{"formula": "gallium nitride (GaN)", "case": "scandium–boron complex (Sc_Ga–B_Ga), charge 0, Cs symmetry, local vibrational mode: the highest of 6", "xc": "DFT (r2SCAN)", "fraction of the mode's kinetic energy localized on the defect's B atom": 0.50, "fraction of the mode's kinetic energy on one N atom 1.65 Å from the defect B atom": 0.09, "fraction of the mode's kinetic energy on one N atom 1.64 Å from the defect B atom": 0.09, "fraction of the mode's kinetic energy on one N atom 1.75 Å from the defect B atom": 0.06, "fraction of the mode's kinetic energy on one N atom 1.61 Å from the defect B atom": 0.04, "tilt of the defect B atom's oscillation direction away from the c-axis [degrees]": 11}
{"formula": "hafnium oxide (HfO2)", "sg": "No. 29", "case": "hydrogen–titanium complex (H_i–Ti_Hf), charge -3, C1 symmetry, local vibrational mode: the 2nd highest of 3", "xc": "DFT (r2SCAN)", "fraction of the mode's kinetic energy localized on the defect's H atom": 0.98}